Simulation summary

HSE06-D3(BJ)//r2SCAN+rVV10 run on anatase TiO2(001) ALD starting surface with 4.7 terminal hydroxyls (OH) per nm², reaction O-H* + O-Ti(OMe)3* → (O)2Ti(OMe)2* + MeOH (later ligand exchange; following O-H* + Ti(OMe)4 → O-Ti(OMe)3* + MeOH; the grafted Ti is bonded to one O and one OH of the surface), cell cross-section 1.28 nm² parallel to the surface (remark: r2SCAN+rVV10 missed its lab check on barriers; may be largely strain; other bonds change too) finished: energetic span of the reaction path, desorption included (largest rise from any state to a later one) = 1.23 eV
r2SCAN meta-GGA run on diamond cubic Si, pair made of substitutional Sb and substitutional C, net magnetization 0 μB (q = +1), 1 μB (q = 0) (remark: the pair isn't bound at some charges; from an extrapolated curve; such barriers missed their lab check, and real ones can be far lower) finished: classical activation energy for electron capture at charge +1, from the CC diagram = 0.01 eV
r2SCAN ΔSCF on r2SCAN+rVV10 geometries run on hydroxyl-terminated hexagonal La2O3(0001) with a surface OH density of 10.0 nm⁻², surface O atom (bonded to H and 3 La; donating an H bond to F; 0.2 Å below the adsorbate-free surface's top heavy atom) beside reacted ClF3 (split into ClF2 (on La) and F (on La)), coverage = 0.83/nm2 (remark: its lab check passed, but had no case like this; one of several forms of this termination; the surface is metastable, as it has a lower form; the substrate's O line converged slowly; other products may be lower) finished: O 1s BE shift from the substrate line (initial-state part only) = 0.48 eV
optB88-vdW on rev-vdW-DF2 geometries run on unmodified ruthenium (10-10), ordered monolayer of the phosphonic acid C12H27O3P (R-PO(OH)2 → RPO3H* + ½ H2, R = dodecyl), molecules packed at 3.49 per nm², 2 to a cell (remark: not checked against measurements; noisy by about 0.05 eV) finished: work function of the bare surface = 5.04 eV